Calculated properties

DFT (r2SCAN) gives TiZn2Ga (P4/mmm) a cell volume per atom of 14.7 Å³/atom.

DFT (r2SCAN) predicts that NaRuP₂O₇ (C2, no. 5) has a cell volume per atom of 11.2 Å³/atom.

DFT (r2SCAN) gives K₂(NO₂)(NO₃) (P1, no. 1) a cell volume per atom of 16.6 Å³/atom.

DFT (r2SCAN) gives Ba₃Ag₄In₄ (C2/m, no. 12) a cell volume per atom of 30.3 Å³/atom.

r2SCAN+rVV10 predicts that C₈H₆Mn₂O₆S₃ (P2₁/m, no. 11) has a cell volume per atom of 13.8 Å³/atom.

r2SCAN+rVV10 gives K2NaAs (P63/mmc) a cell volume per atom of 31.6 Å³/atom.

DFT (r2SCAN) predicts that YPd5Au2 (Pbam) has a cell volume per atom of 16.7 Å³/atom.

DFT (r2SCAN) gives La₂Pt₄Ga₃Sn (P4̄m2, no. 115) a cell volume per atom of 20.3 Å³/atom.

DFT (r2SCAN) predicts that La₂Pd₆BSb (R3̄m, no. 166) has a cell volume per atom of 19.5 Å³/atom.

DFT (r2SCAN) predicts that La₆Au₂Al (Immm, no. 71) has a cell volume per atom of 31.8 Å³/atom.

DFT (r2SCAN) predicts that HfTiNi4Al2 (P-6m2) has a cell volume per atom of 13.6 Å³/atom.

r2SCAN+rVV10 predicts that Rb6NbI12 (R-3) has a cell volume per atom of 54.1 Å³/atom.